{"formula": "reaction TeF6(g) + e⁻ → TeF5(g) + F⁻(g)", "xc": "PBE0-D3(BJ)//ωB97X-D3(BJ)", "remark": "not checked against measurements", "thermochemical reaction threshold ΔE(0 K) [eV]": 0.80}
{"formula": "gas-phase dissociative electron attachment e⁻ + HfMeF2 → HfMeF⁻ + F", "xc": "r²SCAN-D4//ωB97X-D3(BJ)", "remark": "not checked against measurements", "thermochemical reaction threshold ΔE(0 K) [eV]": 6.43}
{"formula": "gas-phase ion-pair dissociation e⁻ + CH2(SiCl3)2 → SiCl3CHSiCl3⁺ (rearranged) + H⁻ + e⁻", "case": "parent molecule: bis(trichlorosilyl)methane", "xc": "CCSD(T)//ωB97X-D3(BJ)", "remark": "not checked against measurements", "thermochemical reaction threshold ΔE(0 K) [eV]": 12.30}
{"formula": "the gas-phase ion-pair formation e⁻ + SiEt(NMe2) → SiEt⁺ + NMe2⁻ + e⁻", "xc": "ωB97M-V//ωB97X-D3(BJ)", "remark": "not checked against measurements", "thermochemical reaction threshold ΔE(0 K) [eV]": 10.14}
{"formula": "gas-phase dissociative electron attachment e⁻ + PH2(tBu) → PH2 + tBu⁻", "xc": "PBE0-D3(BJ)//ωB97X-D3(BJ)", "remark": "not checked against measurements", "thermochemical reaction threshold ΔE(0 K) [eV]": 2.85}
{"formula": "gas-phase dissociative ionization e⁻ + SnCl2(NEtMe) → SnCl2 + NEtMe⁺ (rearranged) + 2 e⁻", "xc": "PBE0-D3(BJ)//ωB97X-D3(BJ)", "remark": "not checked against measurements", "thermochemical reaction threshold ΔE(0 K) [eV]": 6.33}
{"formula": "electron-induced heterolytic cleavage of an isolated CF2ICF2I molecule into CF2I⁺ and CF2I⁻ ions", "case": "parent molecule: tetrafluoro-1,2-diiodoethane", "xc": "ωB97M-V//ωB97X-D3(BJ)", "remark": "not checked against measurements", "thermochemical reaction threshold ΔE(0 K) [eV]": 9.17}
{"formula": "gas-phase reaction e + IrOF2 → IrOF + F⁺ + 2e", "xc": "r²SCAN-D4//ωB97X-D3(BJ)", "remark": "not checked against measurements", "thermochemical reaction threshold ΔE(0 K) [eV]": 21.10}
{"formula": "the gas-phase ion-pair formation e⁻ + WO2(OH)2 → WO(OH)2⁺ + O⁻ + e⁻", "xc": "CCSD(T)//ωB97X-D3(BJ)", "remark": "not checked against measurements", "thermochemical reaction threshold ΔE(0 K) [eV]": 13.51}
{"formula": "gas-phase dissociative electron attachment e⁻ + PMe2(iPr) → PMe(iPr) + CH3⁻", "xc": "CCSD(T)//ωB97X-D3(BJ)", "remark": "not checked against measurements", "thermochemical reaction threshold ΔE(0 K) [eV]": 3.08}
{"formula": "gas-phase dissociative electron attachment e⁻ + Si(iPr)Cl3 → Si(iPr)Cl2 + Cl⁻", "xc": "CCSD(T)//ωB97X-D3(BJ)", "remark": "not checked against measurements", "thermochemical reaction threshold ΔE(0 K) [eV]": 1.28}
{"formula": "W(CO)(N2)⁻ + CO⁺ ion-pair channel of gas-phase W(CO)2(N2) under electron impact", "xc": "CCSD(T)//ωB97X-D3(BJ)", "remark": "not checked against measurements; some of this molecule's thresholds have a large triples correction", "thermochemical reaction threshold ΔE(0 K) [eV]": 14.86}
{"formula": "gas-phase dissociative electron attachment e⁻ + HfCp2(NH2) → HfCp(NH2) + Cp⁻", "xc": "ωB97M-V//ωB97X-D3(BJ)", "remark": "not checked against measurements; spin-contaminated", "thermochemical reaction threshold ΔE(0 K) [eV]": 2.84}
{"formula": "gas-phase dissociative ionization e⁻ + AlMe2(iBu) → AlMe2⁺ + iBu + 2 e⁻", "xc": "B2GP-PLYP-D3(BJ)//ωB97X-D3(BJ)", "remark": "not checked against measurements", "thermochemical reaction threshold ΔE(0 K) [eV]": 9.40}
{"formula": "the gas-phase dissociative electron attachment e⁻ + Si(CH2tBu)Cl3 → Si(CH2tBu)Cl2 + Cl⁻", "xc": "B2GP-PLYP-D3(BJ)//ωB97X-D3(BJ)", "remark": "not checked against measurements", "thermochemical reaction threshold ΔE(0 K) [eV]": 1.16}
{"formula": "gas-phase dissociative electron attachment e⁻ + Se(OMe) → Se⁻ + OCH3", "xc": "CCSD(T)//ωB97X-D3(BJ)", "remark": "not checked against measurements", "thermochemical reaction threshold ΔE(0 K) [eV]": 0.42}